DFT results

At the HSE06+D3(BJ) level, ordered MgZnSi0.5Ge0.5S4 (space group #12) (remark: doubtful: it includes the strain energy of another functional's geometry) shows an energy relative to the composition-weighted average of MgZnGeS4 and MgZnSiS4 in their Imma forms of 0.586 meV per atom.